Simulation summary

At the DFT-LDA level, RbIBr2 (R-3m, No. 166) shows a mean atomic volume of 48.9 Å³ per atom.

According to PBEsol+DMFT, NiGaAl (F-43m, No. 216) (constrained to the CuGaAl lattice) has a largest paramagnetic-state d-shell local moment at long times of 0.033 μ_B, a largest equal-time local magnetic moment of any d shell of 0.953 μ_B and a m*/m_band of 1.088.

At the DFT (PBEsol) level, SrPt2GeAl (I-4m2, No. 119) shows a c33 of 144.2 GPa, a c44 of 40.60 GPa, a direction-averaged ωp of 5.464 eV, a ħω_p,ab of 6.243 eV, a Drude plasma energy ħω_p along the c axis of 3.410 eV and a direction-averaged resistivity scaling figure of merit (ρ0λ) of 11.68 10⁻¹⁶ Ω m².

At the r2SCAN+D3(BJ)-ATM+SOC level, AgHg2GaTe4 (I-42m, No. 121) ((001) biaxial strain, ε = -2.4%) shows a mean atomic volume of 31.9 Å³ per atom.

According to r2SCAN+SOC, body-centered cubic Ta has a density of states within about 0.2 eV of the Fermi energy of 1.312 states/eV per atom, a mean Fermi speed of 5.913 10⁵ m/s, a direction-averaged ωp of 8.694 eV and a direction-averaged resistivity scaling figure of merit (ρ0λ) of 4.360 10⁻¹⁶ Ω m². As measured, Ta (Im-3m) has a plasma energy of 6.2 eV.

According to r2SCAN+SOC, Sc4PAsBi2 (P2/m, No. 10) has a mean atomic volume of 23.0 Å³ per atom.

At the GAM level, InAl3Bi4 (Cm, No. 8) shows a formation energy per atom of 0.50 eV atom⁻¹.

At the r2SCAN+D3(BJ) level, K2Li2SeTe (P4mm, No. 99) (-1.2% axial strain in the [110] direction) shows a mean atomic volume of 26.2 Å³ per atom.